{"compound": "tetragonal Y-Ru-Ni compound Y4RuNi3", "space_group": "No. 139", "system": "under biaxial strain of +1.5% in the (001) plane", "method": "DFT (r2SCAN)", "average volume per atom [Å3/atom]": 19.6}